DFT results

Ta-site Nb (site 3 of 3) in Ta₆VC₇ [R-3m] (16.7% Nb doping) was studied in BEEF-vdW, where its density of electronic states g(E) within roughly 0.4 eV on either side of the Fermi level equals 0.377 states/eV per atom. Within N12, ScPd₅Si [P4/mmm] is found to have a density of electronic states g(E) within roughly 0.4 eV on either side of the Fermi level of 0.207 states/eV per atom. Within DFT-r2SCAN, ScPdNiSi3 [C2/m] is found to have a lattice parameter a of 5.449 Å, a cell length b of 5.446 Å and a lattice parameter c of 12.39 Å. Within DFT-HSE06, the (100) face of Sr₂CdSb₂ [Cmc2₁] (film 7.1 angstroms in thickness) is found to have a surface energy γ of 0.74 J m-2. W-site In (site 2 of 2) in monoclinic WO₃ [P2₁/c] (on 1 of 8 sublattice sites) was studied in BEEF-vdW (remark: doubtful: it includes the strain energy of another functional's geometry), where its substitution energy E_sub equals 8.41 eV. Within DFT-HSE06, a neutral N vacancy (next to 5 Ta) in Ta₂MoN₃ [Pmc2₁] (24-atom supercell, referenced to the pure elements) (remark: doubtful: it includes the strain energy of another functional's geometry) is found to have a formation energy of 3.34 eV. The (11-20) surface of Li4SrAs2 [R-3m] (6.6 Å film) was studied in DFT-HSE06, where its calculated E_g^dir equals 1.233 eV. Within HSEsol, the (100) surface of NiCu [Pnma] (3.5 Å film) (remark: doubtful: it includes the strain energy of another functional's geometry) is found to have a surface energy γ of 1.69 J m-2. Within DFT-PBEsol, the (100) face of RaSr₂F₆ [I4/mmm] (film 8.4 angstroms in thickness) is found to have an ionisation energy of 6.48 eV. A neutral La vacancy in double perovskite LiLa₂SbO₆ (cell size N_atoms = 40) was studied in DFT-r2SCAN, where its average nearest-neighbor outward relaxation at the defect site equals 0.183 Å and its largest host-atom relaxation distance equals 0.510 Å. Nb₂TiMoC₄ [I-4m2] was studied in DFT-HSE06 (remark: doubtful: it includes the strain energy of another functional's geometry), where its formation energy from the elements equals -0.58 eV per atom. A two-dimensional crystal of ordered In₀.₅Ga₀.₅S₀.₅Te₀.₅ [P-3m1] (2-layer-thick film) was studied in HSE06+D3, where its avg. NN distance r_NN equals 2.571 Å, its vertical distance between the top and bottom atoms equals 13.44 Å and its average interlayer spacing equals 8.024 Å.